Calculated properties

Within DFT-r2SCAN, AgZr3S6 (space group R-3) is found to have a mean Bader basin volume V_Bader of Ag of 18.4 Å^3, a mean Bader basin volume V_Bader of Zr of 12.6 Å^3 and a mean Bader basin volume V_Bader of S of 27.7 Å^3.
HoRh3B2 (holmium rhodium boride) (space group P6/mmm) was studied in DFT-r2SCAN, where its width of the hyperbolic frequency range equals 0.00 eV and its average interband ε₂ between 800 and 2500 nm equals 32.
Au6Ga (space group R-3) was studied in DFT-r2SCAN, where its formation energy per atom equals -0.01 eV/atom.
CsYCdCl6 (space group P312) was studied in r2SCAN+rVV10, where its zz component of the Cd electric-field-gradient tensor in its principal axis system equals -0.36 ×10²¹ V/m², its electric field gradient asymmetry η at the cadmium nucleus equals 0.00, its zz component of the Cl electric-field-gradient tensor in its principal axis system equals -5.07 ×10²¹ V/m², its electric field gradient asymmetry η at the chlorine nucleus equals 0.79, its magnitude of CQ(Cl) equals 10.0 MHz and its highest-frequency Cl NQR line equals 5.50 MHz.